First-principles data

* Ti3SiO8 (space group C2/m): PET-OMAD-S (machine-learned potential) cell volume per atom 10 Å3/atom
* rhombohedral ZnPbTe2 (space group R-3m, No. 166): RPBE (remark: doubtful: it includes the strain energy of another functional's geometry) formation energy from the elements -0.2 eV atom⁻¹
* monoclinic ordered Si0.25Ge0.75O2 (space group C2, No. 5), +1% uniaxial strain along [010]: PBE mh* (harmonic average over directions) 2.662 m0
* tetragonal Ca2RbAsSe (space group I-4m2, No. 119): BLYP me* 0.28 m0
* WSSe, two-dimensional (2D) nanosheet, +3% uniaxial strain in its plane, at right angles to a shortest lattice vector, other dimensions held: PBEsol CBM depth below vacuum 3.9 eV
* IrCuAl2 (space group P4/mmm): PET-OMat-S (machine-learned potential) bulk modulus 159 GPa
* tetragonal CoBe12 (space group I4/mmm, No. 139): PET-OMat-S (machine-learned potential) cell volume per atom 8 Å3/atom
* chalcopyrite MgSiN2 (space group I-42d): PBE lattice constant a 4.623 Å, c-axis lattice parameter 8.078 Å, crystal density 3.093 g/cm^3, average nearest-neighbor distance ⟨dNN⟩ 1.849 Å, min. N–1NN distance 1.763 Å, largest N–ligand distance in the first coordination shell 1.763 Å [observed: MgSiN2 (Pna21): density 3.12 g/cm³ (X-ray density, X-ray powder diffraction)]
* hexagonal Pd6Ge2Si (space group P-6, No. 174), +0.75% shear strain between [0001] and [11-20]: PBEsol DOS near EF (about ±0.2 eV) 0.222 states/eV per atom
* AlBN2 (space group Pmc21), +1% uniaxial strain along [100]: PBEsol cell volume per atom 8 Å3/atom
* trigonal MoHf2N3 (space group P-3m1, No. 164), -1.2% biaxial strain in the (0001) plane: r²SCAN cell volume per atom 11 Å3/atom
* cubic ordered Sn0.625Ge0.375 (space group P-43m, No. 215): r²SCAN cell volume per atom 30 Å3/atom
* orthorhombic ordered Zr0.5Ti0.5VO4 (space group Imm2, No. 44): HSE06 magnetic moment 0.2 μB/atom
* tetragonal Al2CoNi (space group P4/mmm, No. 123): SCAN DOS near EF (about ±0.2 eV) 0.500 states/eV per atom, average Fermi velocity 4.136 10⁵ m/s
* Pt2GeSi (space group Pmma): r²SCAN cell volume per atom 15 Å3/atom
* cubic TiAgTl2F6 (space group Fm-3m, No. 225): r2SCAN+rVV10 (remark: doubtful: it includes the strain energy of another functional's geometry) formation energy from the elements -2.5 eV atom⁻¹